First-principles data

* MoNi3 (Pmmn, no. 59): OFR2 reflectance at 589 nm 65.26 %, refractive index at 589 nm 4.930, extinction coefficient at 589 nm 4.647, refractive index at 193 nm 0.988, extinction coefficient at 193 nm 2.024
* Fe6In2N (Fm-3m, no. 225): MACE-MPA-0 (machine-learned potential) shear modulus (Hill average) 65.52 GPa, Young's modulus (Hill average) 173.1 GPa, elastic constant C11 212.6 GPa, elastic constant C12 134.9 GPa, elastic constant C44 92.99 GPa, Poisson's ratio (Hill average) 0.321
* ZrTiW2C3 (Cm): mBEEF formation energy -0.50 eV per atom
* ordered NiS0.5Se0.5 (P-4m2, no. 115): GAM (remark: doubtful: it relaxed to a cell whose proportions differ from the given one's by over 8%) formation energy -0.03 eV per atom
* ordered CdS0.5Se0.5 (Cccm, no. 66): LDA (remark: doubtful: it includes the strain energy of another functional's geometry) energy relative to the I41/amd order -0.505 meV/atom
* Mn5Al6 (Immm): LDA density of states within about 0.4 eV of the Fermi level 0.690 states/eV per atom, spin polarisation near the Fermi level -45.28 %, largest spin moment on one atom 2.790 μB
* Au4NiGa (Cmmm): r2SCAN+rVV10 volume 15.6 Å³ per atom
* MnGaAl3 (Imma, no. 74), ε_biax = +0.75% in the (001) plane: PBEsol lattice constant a 4.921 Å, lattice constant b 9.711 Å, lattice constant c 6.422 Å, density 4.449 g/cm³, mean distance to the nearest neighbour 2.444 Å, shortest distance from Al to its first shell of neighbours 2.433 Å
* BaCuSO (Pmmm, no. 47), +1.5% axial strain in the [001] direction: LDA density of states within about 0.2 eV of the Fermi level 0.446 states/eV per atom, mean Fermi velocity 4.120 10⁵ m/s
* BaPbO2 (P4/mmm, no. 123): PBEsol hole mass (harmonic mean over directions) 0.156 m_e, shear modulus (Hill average) 39.78 GPa, Young's modulus (Hill average) 103.7 GPa, elastic constant C11 134.0 GPa, elastic constant C12 71.92 GPa
* Fe2IrRh3Pt3 (Cm, no. 8), ε_biax = +0.5% in the (010) plane: HSE06 (remark: not the ground state) density of states within about 0.2 eV of the Fermi level 0.597 states/eV per atom, spin polarisation near the Fermi level -9.78 %, largest spin moment on one atom 3.652 μB
* Ca2AuP (Cmcm, no. 63): PBEsol volume 25.5 Å³ per atom